Sn2Se3 (Pnma) by r2SCAN+rVV10 → energy separation ΔE to the next valence band 0.12 eV